Calculated properties

When 1H-CaAlSi in P-6m2 is calculated with r²SCAN, the mean vibrational wavenumber of the Ca sublattice is 159 1/cm, the mean vibrational wavenumber of the Al sublattice is 252 1/cm and the mean vibrational wavenumber of the Si sublattice is 253 1/cm.
When Ba2La2O5 in Pnma is calculated with r²SCAN, the mean vibrational wavenumber of the Ba sublattice is 94 1/cm, the mean vibrational wavenumber of the La sublattice is 133 1/cm and the mean vibrational wavenumber of the O sublattice is 288 1/cm.
We ran r²SCAN on NaSr3PdO6 in R-3c and found that its mean vibrational wavenumber of the Na sublattice is 225 1/cm, its mean vibrational wavenumber of the Sr sublattice is 139 1/cm, its mean vibrational wavenumber of the Pd sublattice is 255 1/cm and its mean vibrational wavenumber of the O sublattice is 369 1/cm.
We ran r²SCAN on La3AgSiSe7 in P63 and found that its mean vibrational wavenumber of the Ag sublattice is 100 1/cm, its mean vibrational wavenumber of the La sublattice is 100 1/cm, its mean vibrational wavenumber of the Si sublattice is 364 1/cm and its mean vibrational wavenumber of the Se sublattice is 138 1/cm.
We ran r²SCAN on Y3Zn11 in Immm and found that its mean vibrational wavenumber of the Y sublattice is 131 1/cm and its mean vibrational wavenumber of the Zn sublattice is 138 1/cm.
We ran r²SCAN on lithium hexafluorostannate (Li2SnF6) in P42/mnm and found that its mean vibrational wavenumber of the Li sublattice is 337 1/cm, its mean vibrational wavenumber of the Sn sublattice is 217 1/cm and its mean vibrational wavenumber of the F sublattice is 306 1/cm.
We ran r2SCAN+U on BaCo(SeO3)2 in Pnma and found that its mean vibrational wavenumber of the Ba sublattice is 87 1/cm, its mean vibrational wavenumber of the Co sublattice is 201 1/cm, its mean vibrational wavenumber of the Se sublattice is 258 1/cm and its mean vibrational wavenumber of the O sublattice is 416 1/cm.
When BaSn3O4 in P-62c is calculated with r²SCAN, the mean vibrational wavenumber of the Ba sublattice is 94 1/cm, the mean vibrational wavenumber of the Sn sublattice is 143 1/cm and the mean vibrational wavenumber of the O sublattice is 372 1/cm.